| compound | case | functional | remark | result |
|---|---|---|---|---|
| gaseous Fe(C7H9O2)3 (C7H9O2 has SMILES CC(=O)C1=C([O-])CCC1) | from the crystal with space group P21/c, 4 formula units per primitive cell, hypothetical packing copied from the Al analogue | rev-vdW-DF2 | - | magnitude of the molecular dipole 1.83 D; average Fe–O bond length 2.027 Å |
| gaseous NbCl4F | - | ωB97X-D3(BJ) | - | electric dipole magnitude 0.11 D |
| gaseous Ir(OOH)Cl2 | - | ωB97X-D3(BJ) | a ground state's spin is unsure | electric dipole magnitude 3.68 D |
| gaseous Hf(CH3)3Cl | - | ωB97X-D3(BJ) | - | electric dipole magnitude 1.67 D |